Sc2RhPt [P4/mmm] by r2SCAN => average Bader charge of Sc 1.63 e, average Bader charge of Rh -1.47 e, average Bader charge of Pt -1.79 e
TiCoAl2 [Cmcm] by r2SCAN => nearest-neighbour Ti–Co distance 2.35 Å, nearest-neighbour Co–Al distance 2.37 Å
rhombohedral MgBa2SbO6 [No. 166] by r2SCAN => calculated E_gap 0.00 eV
Sc6PdBi2 [P-62m] by r2SCAN => volume magnetization μ_0M 0.25 T, spin polarization at E_F 33 %